1. ZnSe, Cl migration by the interstitial mechanism, zinc-blende, charge +1: DFT-HSE06 (remark: this method missed its lab check) barrier to long-range migration in 3D 0.61 eV
2. AlN (P63mc), Li migration by the interstitial mechanism, wurtzite, charge +1: DFT-HSE06 energy barrier for migration along [0 0 1] 1.42 eV
3. HfO2, Na migration by the interstitial mechanism, monoclinic, charge +1: RPA+ on r²SCAN's orbitals (remark: this method missed its lab check) E_mig (within the (-1 0 2) plane) 2.76 eV
4. Al2O3, N migration by the interstitial mechanism, θ-phase, charge -1: RPA+ on HSE06's orbitals (remark: this method missed its lab check) migration energy barrier in the [0 1 0] direction 0.95 eV
5. rock-salt muriate of potash, Va_K migration, q=-1: RPA+ on r²SCAN's orbitals migration energy for a nearest-neighbour jump of 4.45 Å 0.71 eV
6. fluorite-type calcium difluoride, Al_i diffusion, q=+1: RPA+ on HSE06's orbitals (remark: r2SCAN's value in the smaller cell, where this and the later corrections are taken, differs from the larger cell's by 0.22 eV; this method missed its lab check) barrier to long-range migration in 3D 1.20 eV
7. rock-salt rubidium iodide, Va_I migration, q=+1: RPA+ on HSE06's orbitals migration energy for a nearest-neighbour jump of 5.23 Å 0.66 eV
8. Ge, Zn migration by the interstitial mechanism, diamond-cubic, charge 0: RPA+ on r²SCAN's orbitals (remark: At the lowest form or the saddle a carrier is only weakly bound, and spreads over much of the supercell; r2SCAN's gap at that k-point is only 0.23 eV in one structure, and the RPA is unsure at small gaps) barrier to long-range migration in 3D 0.69 eV
9. BeO (P63mc), Cl migration by the interstitial mechanism, wurtzite, charge -1: DFT-HSE06 E_mig for 3D diffusion 2.00 eV
10. bixbyite scandium(III) oxide, Zn_i diffusion, q=+2: DFT-r2SCAN E_mig for 3D diffusion 0.77 eV
11. zinc-blende gallium monophosphide, C_i diffusion, q=+2: CCSD(T) embedded in RPA+ (remark: The region's orbitals weren't clearly set apart from the rest in both structures, so the two regions may not be alike) barrier to long-range migration in 3D 1.18 eV
12. garnet Y3Al5O12, As_i diffusion, q=+3: DFT-HSE06 energy barrier for migration along [1 1 1] 0.81 eV
13. zinc-blende boron nitride, Cl_i diffusion, q=+1: DFT-r2SCAN (remark: this method missed its lab check) barrier to long-range migration in 3D 2.88 eV
14. GeO2, Cu migration by the interstitial mechanism, α-quartz, charge +1: RPA+ on r²SCAN's orbitals (remark: this method missed its lab check) migration energy barrier in the [0 0 1] direction 0.20 eV
15. Ga2O3, In migration by the vacancy mechanism, β-phase, on Ga's site, paired with a vacancy of Ga, charge -3: DFT-r2SCAN (remark: The r2SCAN search in the smaller supercell gave a path whose top lies 0.4 eV above this path's highest saddle in that same cell; this method missed its lab check) migration energy barrier in the [0 1 0] direction 1.83 eV
16. Sr5Ta4O15 (P-3c1), Sr migration by the vacancy mechanism, charge: 2, path: the easiest: HSE06 on a learned potential's paths activation energy for migration 0.61 eV
17. monoclinic zirconium oxide, vacancy-mediated F diffusion on the O sublattice, q=+3: DFT-r2SCAN (remark: The guest and the vacancy have formal charges of one sign, so they may repel, and be kept together only by the definition; this method missed its lab check) E_mig (within the (1 0 0) plane) 1.24 eV
18. Sr3Sn2O7 (Cmcm), O migration by the interstitial mechanism, path: the easiest: HSE06 on a learned potential's paths activation energy for migration 1.57 eV
19. β-trisilicon tetranitride, La_i diffusion, q=+3: CCSD(T) embedded in RPA+ (remark: this method missed its lab check) migration energy barrier in the [0 0 1] direction 0.35 eV
20. bixbyite indium sesquioxide, Ag_i diffusion, q=+1: DFT-HSE06 (remark: this method missed its lab check) barrier to long-range migration in 3D 1.19 eV
21. diamond-cubic elemental silicon, Cu_i diffusion, q=+1: DFT-r2SCAN barrier to long-range migration in 3D 0.07 eV
22. ordered ferroelectric Hf0.5Zr0.5O2, B_i diffusion, q=-1: CCSD(T) embedded in RPA+ (remark: this method missed its lab check) migration energy barrier in the [0 0 1] direction 1.49 eV
23. rock-salt strontium monosulfide, Va_S migration, q=+2: DFT-HSE06 (remark: not checked against measurements) migration energy for a nearest-neighbour jump of 4.27 Å 1.76 eV
24. ClLa3O8Si2 (C2/c), Va_Cl migration, ion charge: -1, path: the easiest: HSE06 on a learned potential's paths activation energy for migration 0.88 eV
25. rutile titanium(IV) oxide, N_i diffusion, q=+3: DFT-r2SCAN E_mig for 3D diffusion 1.05 eV
26. tetragonal tin(II) oxide, Sb_i diffusion, q=+1: DFT-r2SCAN E_mig within the (0 0 1) plane 0.54 eV, upper-bound migration barrier for 3D percolation 1.48 eV
27. B-vanadia (C2/c), Va_O migration, ion charge: -2, path: the easiest: HSE06 on a learned potential's paths activation energy for migration 0.72 eV
28. rock-salt strontium monoxide, Va_O migration, q=+2: DFT-r2SCAN (remark: not checked against measurements) migration energy for a nearest-neighbour jump of 3.65 Å 1.58 eV
29. orthorhombic iron tetraboride, Va_B migration, path: the easiest: r²SCAN on a learned potential's paths activation energy for migration 1.41 eV
30. IrMg2Sn (P6_3/mmc), Mg_i diffusion, path: the easiest: r²SCAN on a learned potential's paths activation energy for migration 0.65 eV
31. zinc-blende gallium(III) antimonide, Li_i diffusion, q=+1: DFT-r2SCAN E_mig for 3D diffusion 0.40 eV
32. ordered Hf0.25Ti0.75O2 (P-1), Va_O migration, ion charge: -2, path: the easiest: r²SCAN on a learned potential's paths activation energy for migration 0.81 eV